DFT results

LAK on r2SCAN geometries predicts that an In atom (bonded to 6 O at 2.07 to 2.49 Å) in low-density a-InGaZnO$_{4}$ model with ρ = 5.53 g·cm⁻³ (quenched, defect-free, sample ID 2) (remark: such values missed their lab check, which had only other elements; a learned potential made the glass) has a nuclear quadrupole interaction constant C_Q(¹¹⁵In) of -201 MHz.

LAK on r2SCAN geometries gives an In atom (with a share of the trapped electrons; neighbours O at 2.24, 2.24, 2.26, 2.26 and 2.30 Å; nearest metal In at 3.07 Å; 1.87 Å from the defect) at an O vacancy (charge 0; the missing O was bonded to 3 In; nearest metals In at 1.3 Å, In at 1.9 Å, In at 2.6 Å, In at 3.6 Å and Zn at 3.8 Å) in amorphous phase of In-Ga-Zn-O with 3:1:2 cation stoichiometry (remark: such values missed their lab check, which had only other elements; a learned potential made the glass) a nuclear quadrupole interaction constant C_Q(¹¹⁵In) of -133 MHz and a η (EFG) of 0.23.